crystal & system & method & remark & electric quadrupole coupling constant C_Q of the ²H nucleus [MHz] & η (EFG) \\
\hline
InGaZnO$_{4}$ in a low-density amorphous state at 4.75 g/cm³ & H atom (of a hydroxyl; nearest O at 0.970 and 2.62 Å; its O has In at 2.18 Å (which has 5 O), In at 2.20 Å (6 O)) at interstitial H (charge +1; as a hydroxyl; nearest metals In at 2.6 Å, In at 2.6 Å, Ga at 2.8 Å, Zn at 3.4 Å and In at 3.5 Å) & r²SCAN & such values missed their lab check, which had only other elements; a learned potential made the glass & 0.292 & 0.03 \\